Simulation summary

- Hf5FeRh4 (P4/mmm): DFT-r2SCAN volume 17.0 Å^3/atom
- Y$_{5}$Co$_{2}$Rh (I4/mcm, tetragonal): DFT-r2SCAN log-log slope of magnetic moment versus volume 2.49, hydrostatic bulk modulus 69.3 GPa
- Rb$_{3}$AgNp$_{2}$O$_{9}$ (P-3m1, trigonal): DFT-r2SCAN hull distance 77 meV per atom, E$_{coh}$ 4.89 eV/atom, D$_{calc}$ 6.70 g/cm3, formation energy E$_{f}$ calculated with spin–orbit coupling (SOC) -2.310 eV/atom
- Ca$_{2}$Fe$_{2}$O$_{5}$ (Pnma, orthorhombic): r2SCAN+U incompressibility 138 GPa
- Ba$_{2}$PdSi (R3m, rhombohedral): r2SCAN+rVV10 C$_{11}$ 47.5 GPa, C$_{12}$ 22.5 GPa, C$_{13}$ 3.4 GPa, C$_{33}$ 26.3 GPa, C$_{44}$ 1.4 GPa, C$_{14}$ 0.7 GPa
- double perovskite Sr$_{2}$HoRuO$_{6}$: DFT-r2SCAN average partial charge on strontium by Bader partitioning 1.62 e, average partial charge on holmium by Bader partitioning 2.14 e, average partial charge on ruthenium by Bader partitioning 2.15 e, average partial charge on oxygen by Bader partitioning -1.26 e
- ordered RuGe$_{0.5}$Si$_{0.5}$ (P4/mmm, tetragonal): DFT-r2SCAN average partial charge on ruthenium by Bader partitioning -0.54 e, average partial charge on germanium by Bader partitioning 0.44 e, average partial charge on silicon by Bader partitioning 0.63 e
- C$_{32}$H$_{28}$N$_{4}$NiO$_{8}$ (P-1, triclinic): r2SCAN+rVV10 nitrogen 2p occupation number per atom 3.6, band center ε_2p − E$_{VBM}$ of occupied N states -5.54 eV, hydrogen 1s occupation number per atom 0.6, band center ε_1s − E$_{VBM}$ of occupied H states -6.69 eV, nickel 3d occupation number per atom 8.3, band center ε_3d − E$_{VBM}$ of occupied Ni states -1.41 eV